Simulation summary

Calculations on cyclo-C(CHC)CHCHCHCH adsorbed on the Al/Ru-terminated RuAl(110) surface with r²SCAN+rVV10//rev-vdW-DF2 (remark: the same calculation in rev-vdW-DF2 missed its lab check; the slab's lower magnetic state isn't used) yield a formation energy (against CH4(g) and H2(g)) of 7.46 eV. Calculations on GaAs (F-43m) with F on 3.12% of the As sites (6.9×10²⁰ cm⁻³) (ordered neutral dopants, lattice constants fixed at pristine r2SCAN values, dopant site symmetry mm2, SOC neglected) with LAK on r²SCAN geometries (remark: not checked against measurements; one dopant per cell can't show mixed charge states) yield a number of free carriers per dopant in the host's bands of 0.00. Calculations on the band of the skeletal bend at C bonded to O and Ru (mixed with the skeletal bend at Ru bonded to two C and three O; the higher in wavenumber of 2 such; 2 modes per cell) at the reacting site after the step O-Ru(C5H5)(CO)2* + H2O → O-Ru(OH)(CO)2* + CpH (earlier: RuCpEt(CO)2 binds at O-H and loses Et as C2H6) on (101)-oriented alpha-cristobalite SiO2 with 4.9 Q3 Si-OH surface sites per nm² (lateral cell size 1.6 nm²) with r²SCAN+rVV10 (remark: such values missed their lab check in r2SCAN+rVV10; the product may have lower forms) yield a harmonic wavenumber of the band's lowest mode of 527 cm-1 and a harmonic wavenumber of the band's highest mode of 556 cm-1. Calculations on Ru (Fm-3m) (fully relaxed (110)[1-10] shear deformation) with RPBE (remark: past the first instability in r2SCAN) yield a true shear stress (at 14% shear strain) of 17.5 GPa, a true shear stress (at 17.5% shear strain) of 21.3 GPa, a true shear stress (at 21% shear strain) of 24.2 GPa, a true shear stress (at 24.5% shear strain) of 25.8 GPa, a true shear stress (at 26.3% shear strain) of 26.0 GPa and a true shear stress (at 28% shear strain) of 25.8 GPa. With r²SCAN+rVV10//rev-vdW-DF2, we obtain for the elementary step CH2N* + * → CH2* + N* on Pt(111) (remark: the same calculation in rev-vdW-DF2 missed its lab check) an activation barrier from the adsorbed reactant of 1.93 eV. With rev-vdW-DF2, we obtain for H2 adsorbed on Mo(321) precovered with 6.3 I per nm² (1.11 nm² cell) (remark: an adsorbed state may be short-lived) a net Bader charge on the adsorbate of -0.01 e, a work function change on adsorption of -0.01 eV and a highest harmonic wavenumber of the adsorbate of 4280 cm-1. Calculations on an yttrium substitutional on hafnium neighboring a tungsten substitutional on hafnium (Y_{Hf}–W_{Hf}) in monoclinic HfO2 (charge -1, spin 1, about C1 symmetry, nucleus: Hf with 7 O at 2.04 to 2.24 Å, 3.4 Å from the atom with the most spin) with HSE06 yield a net spin on the atom (in its Voronoi cell) of 0.006 electrons and a net d spin on the atom (in its PAW sphere) of 0.005 electrons. Calculations on an In atom (bonded to 6 O; 3.61 Å from the defect) at an O vacancy (charge +2; the missing O was bonded to 4 In; nearest metals In at 1.8 Å, In at 2.3 Å, In at 2.5 Å, In at 2.8 Å and Ga at 3.5 Å) in amorphous InGaO_x (In/Ga = 2/1) with LAK on r²SCAN geometries (remark: such values missed their lab check, which had only other elements; a learned potential made the glass; includes a lasting rearrangement of the glass) yield a quadrupole coupling C_Q of ¹¹⁵In of -128 MHz. Calculations on the band of the Si-H stretch of SiH bonded to Cl and two Rh (one mode per cell) at the reacting site before the step SiH2Cl* → SiH2* + Cl* (earlier: SiH2Cl2 dissociates at its bond to Cl) on bare rhodium (111) substrate (lateral cell size 1.0 nm²) with r²SCAN+rVV10 (remark: not checked against measurements) yield an infrared intensity (per cell, field normal to the surface) of 23 km/mol. With HSE06, we obtain for a V_O–H complex near the Al2O3/GaN(0001) interface (1.1 Å into amorphous Al2O3 from interface 1 (Ga face, (0001), of GaN)) (remark: one site in one model; includes a wider rearrangement of the stack; a lower structure may be missing; the passivant doesn't stay bonded at the defect; not checked against measurements) a binding energy (positive if bound) relative to a free H atom (charge +2 before and after) of 1.32 eV and a binding energy (positive if bound) relative to a free H atom (Fermi level at the VBM of GaN) of 3.65 eV. Calculations on the HF + AlCl2(NH2)(H2O) reaction yielding NH3 + AlFCl2(H2O) in water (undissociated species, c = 1 mol/L, pure H2O as implicit solvent only) with LC-ωPBE-D3(BJ)/SMD//B3LYP-D4 (remark: checked against only a few measurements; the continuum hydrates HF too weakly) yield a Gibbs energy of reaction at 25 °C of -12.4 kJ/mol. With RPBE at r²SCAN's lattice, we obtain for La on Zr's site next to N on O's site in monoclinic ZrO2 (P21/c) (charge 0, at a 4-fold site of O, C1 symmetry) a bond length N-O (at the defect) of 1.519 Å. With rev-vdW-DF2//r²SCAN+rVV10, we obtain for the removal of one surface atom as SiCl3(g) on Cl-adsorbed Si(111) (θ = 10.4 Cl/nm², clean starting surface: 2×2 with adatoms and rest atoms) (lateral cell area of 1.53 nm²) (remark: not checked against measurements; a rebuilt layer, which a real surface needn't reach; an upper bound) a removal energy (at the easiest site found, with any ligands taken from the surface) of 2.49 eV. Calculations on an In atom (bonded to 6 O; 3.93 Å from the defect) at an O vacancy holding one H (charge -1; as H on metal; the missing O was bonded to 2 Ga; nearest metals Ga at 1.9 Å, Ga at 2.3 Å, Zn at 2.6 Å, Ga at 2.9 Å and Zn at 3.0 Å) in amorphous indium gallium zinc oxide with an atomic ratio of In:Ga:Zn = 1:4:1 with r²SCAN (remark: not checked against measurements; a learned potential made the glass; metals trap two of the electrons, and in HSE06 such forms are almost never as stable as charge +1; without the cell's charged background, about 0.2 eV higher per unit of positive charge; with the core hole its sign may differ) yield an initial-state In 1s binding-energy shift (relative to its element's mean in the defect-free film) of -0.41 eV and an initial-state In 1s binding-energy shift (relative to the same atom without the defect) of -0.09 eV. With DLPNO-CCSD(T)/CBS//B3LYP-D4 plus ωB97M-V/SMD solvation, we obtain for the NH3-aided breaking of the Si-H bond of SiH3-H by H2O under aqueous conditions (with 3 extra explicit water molecules and 1 M etchant, via an associative route) (remark: this method missed its lab check; rough, as its top isn't a saddle) a Gibbs energy barrier at 25 °C (largest rise from the reactants or any minimum reached first) of 109.7 kJ/mol and a log10 of the Eyring rate per bond in s⁻¹ (25 °C, 1 mol/L of etchant) of -6.4. With B2GP-PLYP-D3(BJ)//ωB97X-D3(BJ), we obtain for the gas-phase dissociation SbCl2(OSiMe3) → SbCl(OSiMe3) + Cl (remark: not checked against measurements) a bond dissociation energy at 0 K of 3.50 eV. Calculations on the surface reaction SiF2I2_ads → SiF2I_ads + I_ads on CoSi2(110), Co/Si termination with rev-vdW-DF2 (remark: not checked against measurements) yield a reaction energy (each species adsorbed separately) of -1.53 eV. With HSE06, we obtain for migration of the S_{P}–v_{P} pair in zinc-blende InP (path: the lowest for long-range travel, charge +2) (remark: the pair may not be bound; the same calculation in r2SCAN missed its lab check) a migration volume (positive if pressure raises the barrier) of 7.4 Å³, a slope of the migration barrier with tensile biaxial strain in the (001) plane (minimum over orientations) of -126 meV/%, a slope of the migration barrier with tensile biaxial strain in the (001) plane (maximum over orientations) of 140 meV/%, a slope of the migration barrier with tensile strain under uniaxial stress along [110] (minimum over orientations) of -92 meV/% and a slope of the migration barrier with tensile strain under uniaxial stress along [110] (maximum over orientations) of 74 meV/%. Calculations on an O atom (bonded to 1 Ga and 2 Zn; 3.08 Å from the defect) at interstitial H (charge -1; as H on metal; nearest metals Zn at 1.6 Å, Zn at 1.6 Å, Ga at 3.0 Å, Zn at 3.5 Å and Zn at 3.6 Å) in amorphous GaZnO_x (Ga/Zn = 1/2) with r²SCAN (remark: such values missed their lab check; a learned potential made the glass; usually not the lowest form at this charge; includes a lasting rearrangement of the glass) yield a quadrupole coupling C_Q of ¹⁷O of 4.65 MHz and a field-gradient asymmetry η of 0.52. Calculations on the reactant complex of the gas-phase insertion RhCl3 + SiF2 → Rh(SiClF2)Cl2 (singlet) with PBE0-D3(BJ)//ωB97X-D3(BJ) (remark: not checked against measurements; a ground state's spin is unsure) yield an enthalpy at 298 K relative to the separated reactants of -51.6 kJ/mol. Calculations on intact adsorbed SiH3(NMe2) on bare Cu(111) slab (coverage 1.14 × 10¹⁴ cm⁻²) with r²SCAN on r²SCAN+rVV10 geometries yield a work function with the adsorbate of 3.84 eV. With PBEsol on HSE06 geometries, we obtain for a germanium substitutional on silicon neighboring a carbon substitutional on silicon (Ge_{Si}–C_{Si}) in beta-N4Si3 (charge +1, spin 1/2, about C1 symmetry, nucleus: Si with 4 N at 1.72 to 1.73 Å, 1.72 Å from the atom with the most spin) a net spin on the atom (in its Voronoi cell) of 0.011 electrons. Calculations on N_S-doped HfS2 (P-3m1) at 1.04% site fraction, 3.1×10²⁰ N/cm³ (bulk layered host at its undoped r2SCAN+rVV10 lattice constants, regularly spaced neutral dopants, without spin-orbit effects) with r²SCAN on r²SCAN+rVV10 geometries (remark: not checked against measurements) yield a shift of the valence band edge on doping (aligned at the host's cores) of 0.010 eV, a spectral weight kept by the valence band edge of 97 %, a share of the valence band edge on N of 0.1 %, a shift of the conduction band edge on doping (aligned at the host's cores) of 0.026 eV, a spectral weight kept by the conduction band edge of 93 % and a share of the conduction band edge on N of 0.0 %. With HSE06 on r²SCAN geometries, we obtain for an O vacancy holding one H (charge 0; as H on metal; the missing O was bonded to 2 Ga and 1 Zn; nearest metals Ga at 1.7 Å, Zn at 1.9 Å, Ga at 2.3 Å, Zn at 3.0 Å and In at 3.4 Å) in amorphous indium gallium zinc oxide with an atomic ratio of In:Ga:Zn = 2:1:2 (remark: not checked against measurements; a learned potential made the glass; it may ionize in a larger cell; this form is never the stable one in HSE06) a standard deviation of the whole ESR pattern from In, Ga and H hyperfine splittings of 127.6 mT, a standard deviation of the whole ESR pattern from In, Ga and H hyperfine splittings (without the nucleus that adds most) of 30.0 mT and a participation ratio of the spin (as a share of a cell of about 160 atoms) of 0.027. Calculations on a palladium substitutional on silicon (Pd_{Si}) in 4H-CSi (4H polytype, charge 0, spin 1, on the hexagonal site of Si, about Cs symmetry, nucleus: C with 4 Si at 1.88 to 1.89 Å, 4.76 Å from the atom with the most spin, mean of 3 alike) with PBEsol on HSE06 geometries (remark: the ground state is unsure) yield an isotropic ¹³C hyperfine coupling a of 7.13 MHz, an axial ¹³C hyperfine coupling b (A∥ = a + 2b) of 1.54 MHz and a net spin on the atom (in its Voronoi cell) of 0.029 electrons. Calculations on antipolar orthorhombic (Pbca) HfO2 with Sc on 3.12% of the cation sites and V on 3.12% of the cation sites (stress-free, one quasi-random Hf30ScVO64 cell) with HSE06 on r²SCAN+rVV10 geometries (remark: not checked against measurements) yield an energy relative to the polar Pca21 phase of -1.8 meV per formula unit. With LAK on r²SCAN geometries, we obtain for an O atom (bonded to 3 Ga; 2.85 Å from the defect) at an O vacancy (charge +2; the missing O was bonded to 2 In and 2 Ga; nearest metals Ga at 2.1 Å, In at 2.3 Å, Ga at 2.4 Å, In at 2.7 Å and Ga at 3.3 Å) in amorphous indium gallium zinc oxide with an atomic ratio of In:Ga:Zn = 2:3:1 (remark: such values missed their lab check; a learned potential made the glass) a quadrupole coupling C_Q of ¹⁷O of 5.74 MHz. Calculations on a fluorine substitutional on oxygen neighboring an aluminum substitutional on silicon (F_{O}–Al_{Si}) in sinoite (N2OSi2) (charge -1, spin 1/2, about C1 symmetry, nucleus: N with 3 Si at 1.71 to 1.78 Å, 1.78 Å from the atom with the most spin) with r²SCAN on HSE06 geometries (remark: this charge is never the stable one) yield a quadrupole coupling eQVzz/h of ¹⁴N of -2.09 MHz and a net spin on the atom (in its Voronoi cell) of 0.104 electrons. With r²SCAN+rVV10, we obtain for Br-substituted hexagonal La2O3(0001), initially bare, with 0.8 O per nm² each swapped for 2 Br (lateral cell area of 1.20 nm²) a highest occupied level of the slab's upper half (relative to vacuum) of -6.44 eV and a lowest unoccupied level of the slab's upper half (relative to vacuum) of -2.25 eV. Calculations on the reaction Si-O + HBr → Si-Br + H-O of one molecule with one Si-O bond in BPSG with an atomic ratio B:P:Si = 3:2:14 (modeled as Si28B6P4O75) (one scissile bond of 1.62 Å selected for a low-lying transition state, with 4 O around the target Si and 2 Si around the leaving O, whose other bond is at 137° to it) with rev-vdW-DF2 on r²SCAN+rVV10 geometries (remark: not checked against measurements; the glass is a bond-switching model) yield an energy of the molecule beside the bond before it reacts (relative to the free gas and the empty glass) of -0.38 eV. Calculations on 5-layer MoS2 (AbA/CaC/BcB/CaC/AbA stacking) (sites labeled bottom to top, uppercase for anions and lowercase for cations) with rev-vdW-DF2 (remark: not checked against measurements; this method probably binds layers somewhat too strongly) yield an interlayer binding energy (per interface) of 22.66 meV/Å². With r²SCAN, we obtain for a chromium substitutional on niobium (Cr_{Nb}) in NNb2 (P-31m) a Bader charge of Cr of 0.68 e, a magnetic moment of Cr of 2.47 μB, a relaxation volume of -3.5 Å³ and a shortest Cr-N distance of 2.08 Å.